Simulation summary

With MS-B86bl, we obtain for Mg4AlSn (P4/mmm) a cell volume per atom of 25.6 Å3/atom.
With HSE06+D3(BJ), we obtain for Eu4AgAs (Cmmm) a calculated energy gap of 0.00 eV.
Calculations on HfZr3Ti2N6 (P-3m1, trigonal) with HSE06 yield an electronic DOS in a window of about ±0.4 eV centered on the Fermi energy of 0.296 states/eV per atom.
As measured, Ga2S3 (monoclinic, wurtzite superstructure, Cc) has a density of 3.77 g/cm³. Calculations on gallium sesquisulfide (Pbcn, orthorhombic) with GGA-PBEsol yield a D_calc of 4.485 g cm⁻³, a mean distance to the closest neighbouring atom of 2.390 Å, a length of lattice vector a of 9.007 Å, a b-axis lattice constant of 6.130 Å, a cell length c of 6.321 Å and an avg. NN distance at the S site (4 neighbors) of 2.465 Å.
Calculations on Sr2Cu2Ga (Immm, orthorhombic) with r²SCAN yield an electronic DOS in a window of about ±0.2 eV centered on the Fermi energy of 0.557 states/eV per atom, a ħω_p (directional average) of 4.030 eV and a direction-averaged ρλ of 17.09 10⁻¹⁶ Ω m².
With HSE06, we obtain for GaAl2InAs2PSb (Pm) a calculated energy gap of 0.80 eV.
With HSE06, we obtain for Ba2InO3F (P4/nmm, tetragonal) a cell volume per atom of 17.3 Å3/atom.
Calculations on ZrTi2Al2 (P4/mbm) with vdW-DF2 yield a cell volume per atom of 18.5 Å3/atom.